Calculated properties

carbon substituting for oxygen together with added hydrogen near the amorphous Al2O3/amorphous InGaZnO4 interface, 6.3 Å into the a-InGaZnO4 from interface 2 by HISS (remark: one site in one model; a metastable level in HSE06; includes a wider rearrangement of the stack; its depth differs with its charge; the same calculation in HSE06 missed its lab check) => (+3/+2) charge transition level above the a-InGaZnO4 VBM 2.46 eV, (+2/+1) charge transition level above the a-InGaZnO4 VBM 2.24 eV
an O vacancy with added 2 H near the interface of amorphous SiO2 on amorphous InGaZnO4, 2.2 Å into the amorphous InGaZnO4 from interface 2 by hybrid DFT (HSE06) (remark: one site in one model; a metastable level; the glass itself may hold the carrier; the passivant doesn't stay bonded at the defect; includes a wider rearrangement of the stack; an unsure charge correction; this method missed its lab check) => (+3/+2) charge transition level above the a-InGaZnO4 VBM 1.99 eV
Al-decorated O vacancy (2 adjacent Hf replaced with 2 Al) in the vicinity of the a-HfO2-on-a-InGaZnO4 interface, 5.7 Å into the a-HfO2 from interface 1 by DFT (r2SCAN) (remark: one site in one model; the glass itself may hold the carrier; the defect moves or rebonds away from this site; includes a wider rearrangement of the stack; the same calculation in HSE06 missed its lab check) => (+2/0) charge transition level above the a-InGaZnO4 VBM 0.54 eV